Calculated properties

Crystal & Symmetry & Case & Functional & Remark & Ionization potential [eV] \\
\hline
CsSnFBr$_{2}$ & P2$_{1}$/m & (010) surface plane, 8.7 Å thick film & r2SCAN & doubtful: the cells may differ in a second way, such as a distortion that only some of them made, so their differences needn't come from the stated change & 5.70 \\